DFT results

Crystal, Space group, System, Method, Remark, Result
KLi2As(010) slab, Pmmn, 9.9 Å film, r2SCAN, -, specific surface energy 0.43 J/m2
Cs2AgCuO4(010) slab, Amm2, 10.4 Å film, r2SCAN+rVV10, -, calculated lowest direct bandgap 1.397 eV
Sr2MnO3Cl(100) slab, P4/nmm, 5.8 Å film, HSE06, -, calculated energy gap 1.49 eV
InNbO4, P2/c, "(010) surface, 17.4 Å film", HSE03, -, calculated lowest direct bandgap 4.648 eV
Ti3WMo2B4, Amm2, "H_i⁰ defect, 30-atom cell", PBEsol, -, density of electronic states g(E) within roughly 0.4 eV on either side of the Fermi level 0.337 states/eV per atom
Ba2RhPdGa, P4/nmm, -, PBEsol, without LO-TO splitting, ω_max(Γ) 237 1/cm
Ta2MoAlN2, P21/m, "Al_Ta⁰ defect (site 2 of 2), 24-atom cell, from the pure elements", LDA, doubtful: it includes the strain energy of another functional's geometry, formation enthalpy 0.39 eV
ZrSnSiGeO8, I-4m2, -, HSE06, -, formation energy from the elements -2.45 eV atom⁻¹